Calculated properties

Formula; Case; Theory; WBO(La–O, ligand sulfuryl); Smallest La–O(water) Wiberg bond index (WBI); Maximum La–OH₂ Wiberg bond index
aqueous [La(SO4)(H2O)8]⁺; "capped square antiprismatic, singlet, ligand bound by 1 sulfuryl O; ligand, in any protonation state: sulfate"; ωB97M-V/SMD//B3LYP-D4 with no outer waters; 0.28; 0.23; 0.27